First-principles data

At the ωB97M-V/SMD//B3LYP-D4 level, the aqueous reaction Si(OH)3-OH + H2PO4⁻ (Si–O bond scission) (microsolvated by 3 extra waters, 1 mol/L etchant, associative route) (remark: this method missed its lab check) shows an electronic energy of the third transition state relative to the separated reactants (Si-O breaks) of -14.2 kJ/mol. According to ωB97M-V/SMD//B3LYP-D4, oxalic acid cleavage of the Sn-O bond in Sn(OH)3-OSn(OH)3, a cluster model of SnO2, in aqueous solution (plus 3 explicit H2O, etchant conc. 1 M, route beginning with attachment of the incoming group to the metal) (remark: this method missed its lab check; no saddle was found, so a constrained structure stands in for it; includes the metal's uptake of water; the metal may hold too few waters; forms with a further bridge, which can be much lower, were left out) has an electronic energy of the third transition state relative to the separated reactants (Sn-O breaks) of -185.9 kJ/mol.